DFT results

We ran PBE on La$_{2}$CdTe$_{4}$ in I-42d, #122 and found that its formation energy is -1.16 eV per atom.

When MoN in P6$_{3}$/mmc, #194 is calculated with PBEsol (remark: doubtful: the average over energy may be far from the value at the Fermi level itself, and can even change the other way), the density of states within about 0.2 eV of the Fermi level is 0.376 states/eV per atom.

When TiMoTe$_{4}$ in P-6m2, #187 ((0001) biaxial strain, ε$_{∥}$ = +3%, ε$_{⊥}$ = 0) is calculated with LDA, the computed band gap is 0.00 eV.

We ran MACE-MPA-0 (machine-learned potential) on CoH in Fm-3m, #225 (remark: without LO-TO splitting) and found that its highest zone-center phonon is 669 cm⁻¹.

We ran WC on In$_{3}$AlN$_{2}$Sb$_{2}$ in Cmm2, #35 and found that its density of states within about 0.2 eV of the Fermi level is 0.274 states/eV per atom.

We ran MS2 on BaCaCu$_{4}$O$_{4}$ in I-4m2, #119 and found that its electron effective mass is 0.37 electron masses.

We ran MACE-MPA-0 (machine-learned potential) on In$_{3}$B$_{3}$P$_{5}$As in P3m1, #156 (under uniaxial strain of +2% in the [0001] direction) and found that its energy relative to the unstrained cell is 2.750 meV/atom and its uniaxial stress, positive in tension is 2.244 GPa.

We ran PBE on Ba3HfSn2O9 in P4/mmm and found that its formation energy is -2.61 eV per atom.